Simulation summary

isolated Mn adatom at the A-type step (square microfacet) of Au(111)
functional: r²SCAN+rVV10
step attachment energy at the ascending step edge, relative to the terrace (negative if bound to the step): -0.868 eV